compound; space group; case; theory; remark; result
beta-Si3N4; P63/m; interstitial Ta, charge 0, spin 1/2, about S6 symmetry, nucleus: Si with 4 N at 1.72 to 1.74 Å, 4.55 Å from the atom with the most spin, mean of 6 alike; HSE06; the isotropic part lacks core polarization; "isotropic ²⁹Si hyperfine coupling a 0.70 MHz; axial ²⁹Si hyperfine coupling b (A∥ = a + 2b) -0.18 MHz"
adsorbate-free Rh(111); -; C atom (bonded to 2 H, O and C) of intact adsorbed EtOH, coverage 1.01 per nm²; PBEsol ΔSCF on r²SCAN+rVV10 geometries; not checked against measurements; core-level C 1s binding-energy shift (relative to C bonded to 2 H, O and C in gaseous EtOH, after adding the adsorbate-free surface's work function) -1.04 eV
C-doped SiGe (F-43m, 3.7×10²⁰ cm⁻³, 1.56% of Si sites substituted); -; ordered alloy, periodic array of neutral dopants, at the undoped r2SCAN lattice, no spin-orbit coupling; TASK on r²SCAN geometries; "the same calculation in HSE06 missed its lab check; other states lie between the host-like edges"; calculated change in the band gap on doping (between the host-like band edges) -0.009 eV
α-cristobalite SiO2(101) at a coverage of 4.9 NH2 nm⁻²; -; band of the antisymmetric C-H stretch of CH3 bonded to C (5 modes per cell) at the reacting site after the step N-H* + Hf(NEtMe)4 → N-Hf(NEtMe)3* + HNEtMe, 1.6 nm² cell; rev-vdW-DF2; "one of several forms of this termination; the product may have lower forms"; mean length of the stretching bonds 1.103 Å